Calculated properties

crystal & case & theory & remark & Bader charge of the reacting Ru atom at the transition state [e] & Bader charge of the reacting Hf atom at the transition state [e] & Bader charge of the reacting Cl atom at the transition state [e] \\
\hline
Ru(0001) (clean surface) & reaction HfCp2Cl2 → Hf(C5H5)2Cl* + Cl* (HfCp2Cl2 = dichlorobis(cyclopentadienyl)hafnium) at a full inhibitor layer of bis(dimethylamino)dimethylsilane (bound by SiMe2(NMe2)2 → SiC6H17N2* + ½ H2; 1.9 per nm²), surface cell area 1.57 nm² & r2SCAN+rVV10 & an unconfirmed saddle; its electronic state is in doubt; the inhibitors move aside, over an unknown barrier & 0.08 & 1.90 & -0.64 \\